Calculated properties

hybrid DFT (HSE06) predicts that a hydrogen–titanium defect pair (H_i–Ti_Si) in 4H-SiC (quasi-cubic (k) Si site, total magnetic moment 1 μB for q = 0 and 0 μB for q = -1, metastable configuration for q = 0) (remark: one charge is never the lowest (negative U); such values missed their lab check) has an emission bandwidth at 0 K for electron capture by a center of charge 0 of 0.43 eV.